DFT results

We ran r²SCAN on Mg3Ag4In2Ga2 (P-3m1) and found that its unscreened intraband plasma energy is 6.70 eV, its unscreened plasma energy (minimum over polarisation directions) is 6.63 eV, its lowest bulk plasmon energy is 10.70 eV, its localized surface plasmon resonance quality factor −ε1/ε2 at 633 nm is 0.85, its solar energy absorption of an opaque layer is 22 % and its daylight transmittance of a 10 nm film is 23 %.
When SnAu5Sc6 (Immm, No. 71) is calculated with r²SCAN, the unscreened intraband plasma energy is 3.93 eV, the unscreened plasma energy (minimum over polarisation directions) is 3.36 eV, the lowest bulk plasmon energy is 12.09 eV, the solar energy absorption of an opaque layer is 47 %, the daylight transmittance of a 10 nm film is 43 % and the width of the hyperbolic frequency range is 0.00 eV.
We ran r²SCAN on MnCo (R-3m) and found that its unscreened intraband plasma energy is 4.12 eV, its unscreened plasma energy (minimum over polarisation directions) is 1.89 eV, its lowest bulk plasmon energy is 11.33 eV, its localized surface plasmon resonance quality factor −ε1/ε2 at 633 nm is 0.23, its solar energy absorption of an opaque layer is 37 % and its daylight transmittance of a 10 nm film is 23 %.
We ran r²SCAN on Pd2LaCa3 (Pmc21, No. 26) and found that its unscreened intraband plasma energy is 2.04 eV, its unscreened plasma energy (minimum over polarisation directions) is 1.93 eV, its lowest bulk plasmon energy is 9.54 eV, its localized surface plasmon resonance quality factor −ε1/ε2 at 633 nm is 0.84, its solar energy absorption of an opaque layer is 41 % and its daylight transmittance of a 10 nm film is 47 %.
When MnCrSb2 (P-3m1, No. 164) is calculated with r²SCAN, the unscreened intraband plasma energy is 4.44 eV, the unscreened plasma energy (minimum over polarisation directions) is 4.30 eV, the lowest bulk plasmon energy is 16.50 eV, the solar energy absorption of an opaque layer is 48 %, the daylight transmittance of a 10 nm film is 30 % and the width of the hyperbolic frequency range is 0.00 eV.
We ran r²SCAN on Mg5La6Ca (Cmmm, No. 65) and found that its unscreened intraband plasma energy is 2.23 eV, its unscreened plasma energy (minimum over polarisation directions) is 1.85 eV, its lowest bulk plasmon energy is 10.13 eV, its localized surface plasmon resonance quality factor −ε1/ε2 at 633 nm is 0.61, its solar energy absorption of an opaque layer is 38 % and its daylight transmittance of a 10 nm film is 31 %.
When Al2ZnNb (P4/mmm, No. 123) is calculated with r²SCAN, the unscreened intraband plasma energy is 5.77 eV, the unscreened plasma energy (minimum over polarisation directions) is 5.59 eV, the lowest bulk plasmon energy is 17.10 eV, the localized surface plasmon resonance quality factor −ε1/ε2 at 633 nm is 0.13, the solar energy absorption of an opaque layer is 44 % and the daylight transmittance of a 10 nm film is 37 %.
We ran r²SCAN on SrAg2SnGe (I4mm) and found that its unscreened intraband plasma energy is 5.30 eV, its unscreened plasma energy (minimum over polarisation directions) is 4.80 eV, its lowest bulk plasmon energy is 12.04 eV, its solar energy absorption of an opaque layer is 46 %, its daylight transmittance of a 10 nm film is 38 % and its width of the hyperbolic frequency range is 0.00 eV.
When Au3Ba (R-3m, No. 166) is calculated with r²SCAN, the unscreened intraband plasma energy is 4.34 eV, the unscreened plasma energy (minimum over polarisation directions) is 1.89 eV, the lowest bulk plasmon energy is 6.89 eV, the onset of interband transitions is 0.33 eV, the localized surface plasmon resonance quality factor −ε1/ε2 at 633 nm is 0.78 and the solar energy absorption of an opaque layer is 44 %.
When PtPdNi2V (P21/m, No. 11) is calculated with r²SCAN, the unscreened intraband plasma energy is 2.92 eV, the unscreened plasma energy (minimum over polarisation directions) is 2.22 eV, the localized surface plasmon resonance quality factor −ε1/ε2 at 633 nm is 0.24, the solar energy absorption of an opaque layer is 30 %, the daylight transmittance of a 10 nm film is 10 % and the width of the hyperbolic frequency range is 0.00 eV.
When Au2ZnGa (C2/c) is calculated with r²SCAN, the unscreened intraband plasma energy is 6.96 eV, the unscreened plasma energy (minimum over polarisation directions) is 6.72 eV, the lowest bulk plasmon energy is 10.92 eV, the localized surface plasmon resonance quality factor −ε1/ε2 at 633 nm is 1.0, the solar energy absorption of an opaque layer is 21 % and the daylight transmittance of a 10 nm film is 17 %.
When Sn4ZnRh (I4/mcm, No. 140) is calculated with r²SCAN, the unscreened intraband plasma energy is 4.45 eV, the unscreened plasma energy (minimum over polarisation directions) is 3.54 eV, the lowest bulk plasmon energy is 13.62 eV, the localized surface plasmon resonance quality factor −ε1/ε2 at 633 nm is 0.03, the solar energy absorption of an opaque layer is 34 % and the daylight transmittance of a 10 nm film is 13 %.